Simulation summary

FeCoPtNi (space group No. 47) by DFT-LDA -> calculated electronic band gap 0.00 eV
In2AlP2As (space group P3m1), at 1 GPa by HSE06@PBE -> calculated E$_{g}$ (direct) 1.611 eV
SiCO4 (space group P2), +3% biaxial strain in the (001) plane by HSE06@PBE -> calculated E$_{g}$ (direct) 8.301 eV
RbGa$_{3}$ (space group No. 119) by PBE+D3 -> calculated E$_{g}$ (direct) 0.296 eV